O5PSb in C2/c, fluorine atom occupying an oxygen lattice site (F_O) (site 3 of 3), 1 in 20; hybrid DFT (HSE06) (remark: doubtful: the run may have ended in a false, metastable or unconverged electronic or spin state); total spin moment per cell 0.981 μ_B
ordered In0.2Ga0.8N in I-4, neutral native gallium interstitial (Ga_i), 30-atom cell; DFT (r2SCAN); total spin moment per cell 1 μ_B; maximum site-projected spin moment 0.136 μ_B
ordered W0.5Mo0.5S2 in P-6m2, rhenium atom occupying a molybdenum lattice site (Re_Mo), 1 in 4; DFT (LDA) (remark: doubtful); total spin moment per cell 0.013 μ_B; maximum site-projected spin moment 0.005 μ_B
Si2N2O in Cmc21, As substituting for O, 1 in 6; PBEsol+D3; total spin moment per cell 1 μ_B; maximum site-projected spin moment 0.300 μ_B